Within r2SCAN+rVV10 on rescaled rev-vdW-DF2 geometries, Ti_Ta defect at a depth of 3.7 Å in N-terminated ε-TaN(101̄1) (remark: the same calculation in rev-vdW-DF2 missed its lab check on pure metals) is found to have a formation energy of substitutional Ti on the Ta site (referenced to the elemental solids) of -1.08 eV. Within RPBE on rescaled rev-vdW-DF2 geometries, Ga at one Ti site 0.2 Å deep in the TiN(100) slab (remark: the same calculation in rev-vdW-DF2 missed its lab check on pure metals) is found to have a reaction energy of Ga-for-Ti substitution by GaH₃ gas, with 3/2 H₂(g) and solid Ti as by-products of 2.53 eV and a segregation energy E_seg with respect to the same type of site at a depth of 4.2 Å (negative if this site is favoured) of -0.58 eV. Within rev-vdW-DF2, Nb_Ru in RuAl(110) (Al/Ru-terminated, site depth 2.1 Å) (remark: this method missed its lab check on pure metals) is found to have a formation energy of substitutional Nb on the Ru site (referenced to the elemental solids) of -0.45 eV and a segregation energy E_seg with respect to the same type of site at a depth of 4.2 Å (negative if this site is favoured) of -1.00 eV. Nb_Ni in NiAl(110) (Al/Ni-terminated, site depth 4.2 Å) was studied in rev-vdW-DF2 (remark: this method missed its lab check on pure metals), where its substitution energy of Nb for Ni relative to solid Nb and ferromagnetic bulk Ni equals 2.29 eV. Zn on Ta's site in amorphous Ru50Ta50 (mean over sites) was studied in RPBE on r2SCAN geometries (remark: not checked against measurements; a learned potential made the glass; only 2 sites gave a value), where its energy of substitution with Zn and Ta chemical potentials taken from the bulk elements equals 0.60 eV. a single Pd_Al defect in the first atomic layer of IrAl(110) (Al/Ir termination) was studied in BEEF-vdW on rescaled rev-vdW-DF2 geometries (remark: the same calculation in rev-vdW-DF2 missed its lab check on pure metals), where its formation energy of substitutional Pd on the Al site (referenced to the elemental solids) equals 2.06 eV and its segregation energy E_seg with respect to the same type of site at a depth of 4.4 Å (negative if this site is favoured) equals -1.00 eV. Within r2SCAN+rVV10 on rescaled rev-vdW-DF2 geometries, substitutional H at the Al site 4.3 Å below the Al/Rh-terminated RhAl(110) surface (H sits at the side of the vacancy, whose formation is included) (remark: the same calculation in rev-vdW-DF2 missed its lab check on pure metals) is found to have an E_f(H_Al) with μ_H = ½ E(H₂, g) and μ_Al from bulk Al of 2.99 eV. Within rev-vdW-DF2, Cu(100) with one Cu atom 5.4 Å below the surface replaced by Pd (remark: this method missed its lab check on pure metals) is found to have a formation energy of substitutional Pd on the Cu site (referenced to the elemental solids) of -0.40 eV. Si-terminated C49-TiSi₂(021) with Ni in place of one Si atom 5.1 Å below the surface (axes a < c < b) was studied in RPBE on rescaled rev-vdW-DF2 geometries (remark: the same calculation in rev-vdW-DF2 missed its lab check on pure metals; the real surface would probably be partly covered by its own adatoms), where its substitution energy E_sub (Ni from FM bulk Ni, Si to bulk Si) equals 0.12 eV. Ti_Ru in a-Ru₄₆W₂₈N₂₆ (mean over sites) was studied in PBEsol on r2SCAN geometries (remark: not checked against measurements; a learned potential made the glass; only 2 sites gave a value), where its energy of substitution with Ti and Ru chemical potentials taken from the bulk elements equals -1.97 eV. one Ag_Si substitutional defect at 2.7 Å depth under the h-MoSi₂(101̄1) surface with Si termination was studied in r2SCAN+rVV10 on rescaled rev-vdW-DF2 geometries (remark: the same calculation in rev-vdW-DF2 missed its lab check on pure metals), where its formation energy of substitutional Ag on the Si site (referenced to the elemental solids) equals 2.47 eV and its segregation energy E_seg with respect to the same type of site at a depth of 4.5 Å (negative if this site is favoured) equals -0.24 eV. Within r2SCAN+rVV10 on rescaled rev-vdW-DF2 geometries, In_Ti in TiSi(210) (Si/Ti-terminated, site depth 5.1 Å) (axes b < c < a) (remark: the same calculation in rev-vdW-DF2 missed its lab check on pure metals) is found to have a reaction energy of In-for-Ti substitution by InH₃ gas, with 3/2 H₂(g) and solid Ti as by-products of 2.16 eV. Within rev-vdW-DF2, Pt(111) with one Pt atom 4.6 Å below the surface replaced by Sc (remark: this method missed its lab check on pure metals) is found to have a formation energy of substitutional Sc on the Pt site (referenced to the elemental solids) of -4.28 eV. Sn_W in a-W₃₉Si₂₃N₃₈ (mean over sites) was studied in DFT (r2SCAN) (remark: not checked against measurements; a learned potential made the glass), where its energy of substitution with Sn and W chemical potentials taken from the bulk elements equals 1.45 eV. Ge on Zr's site in amorphous Ru50Zr50 (mean over sites) was studied in PBEsol on r2SCAN geometries (remark: not checked against measurements; a learned potential made the glass; only 1 site gave a value), where its energy of substitution with Ge and Zr chemical potentials taken from the bulk elements equals 0.62 eV. Ru(101̄1) with one Ru atom 2.3 Å below the surface replaced by Pt was studied in RPBE on rescaled rev-vdW-DF2 geometries (remark: the same calculation in rev-vdW-DF2 missed its lab check on pure metals), where its formation energy of substitutional Pt on the Ru site (referenced to the elemental solids) equals 0.29 eV and its segregation energy E_seg with respect to the same type of site at a depth of 4.4 Å (negative if this site is favoured) equals 0.31 eV.